DFT results

NaNiF3 in Pnma by r2SCAN => density 4.11 g/cm³, energy above competing phases -23 meV/atom, cohesive energy 4.25 eV/atom
MnIrAl₂ in P4/mmm by r2SCAN => density 9.21 g/cm³, energy above competing phases 91 meV/atom, cohesive energy 5.04 eV/atom, states at Fermi level 0.34 per eV per atom